{"compound": "TaMnCoAl", "space_group": "F-43m", "method": "GGA-PBEsol", "volume [Å³ per atom]": 12.7}
{"compound": "CdSr2IrO5", "space_group": "Immm, #71", "method": "SevenNet-0 (machine-learned potential)", "volume [Å³ per atom]": 15.0}